DFT results

We ran r2SCAN meta-GGA on a dilute P solute in Zr4AlC2 (space group Cmcm) and found that its ΔH_sol(P on C site) is -2.77 eV, its solution energy of P on the C site at saturation is 0.56 eV and its misfit volume of substitutional phosphorus on the carbon sublattice is 11.7 Å3.
We ran r2SCAN meta-GGA on a dilute P solute in ZrTa3C4 (space group I4/mmm) and found that its ΔH_sol(P on C site) is 1.18 eV, its solution energy of P on the C site at saturation is 2.44 eV and its misfit volume of substitutional phosphorus on the carbon sublattice is 10.6 Å3.
We ran r2SCAN meta-GGA on a dilute solid solution of phosphorus in TiTaC2 (space group R-3m) and found that its ΔH_sol(P on C site) is 0.84 eV, its solution energy of P on the C site at saturation is 2.25 eV and its misfit volume of substitutional phosphorus on the carbon sublattice is 9.7 Å3.
When a dilute solid solution of phosphorus in Zr2Al3C4 (space group P63/mmc) is calculated with r2SCAN meta-GGA, the ΔH_sol(P on C site) is -0.42 eV, the solution energy of P on the C site at saturation is 0.97 eV and the misfit volume of substitutional phosphorus on the carbon sublattice is 11.6 Å3.